Simulation summary

With DFT-r2SCAN, we obtain for an O atom (bonded to 1 In, 1 Ga and 1 Zn; 2.86 Å from the defect) at interstitial H (charge +1; as a hydroxyl; nearest metals Ga at 2.4 Å, In at 2.7 Å, Zn at 2.9 Å, In at 2.9 Å and Zn at 3.2 Å) in low-density amorphous InGaZnO4 (4.75 g/cm³) (remark: not checked against measurements; a learned potential made the glass; without the cell's charged background, about 0.2 eV higher per unit of positive charge; with the core hole its sign may differ) an initial-state chemical shift of the O 1s binding energy from its mean in the defect-free film of -0.16 eV and a change in the atom's initial-state O 1s binding energy on introducing the defect of 0.07 eV.